First-principles data

H interstitial in an amorphous In-Zn mixed oxide (In:Zn = 2:1 by moles of metal), 168-atom supercell, sample 1, E$_F$ at the CBM, referenced to ½H$_2$ | DFT-r2SCAN (remark: a learned potential made the glass; not checked against measurements) | formation energy of the energetically most favourable site, charge +1 -1.59 eV | lowest formation energy over sites at charge -1, considering only hydride configurations at -1 1.16 eV
dizirconium silicide [I4/mcm, tetragonal] | RPBE + defect scattering theory (remark: not checked against measurements) | residual resistivity per at.% excess Si in the dilute limit, with Si_Zr antisite defects 30.5 μΩ cm